[HSE06 hybrid DFT] monoclinic hafnium dioxide in P21/c, interstitial N, net magnetization 0 μB (q = -1), 1 μB (q = -2) (remark: one charge is never the lowest (negative U)): transition level above valence band (-1/-2) = 4.49 eV, transition level below conduction band (-1/-2) = 1.23 eV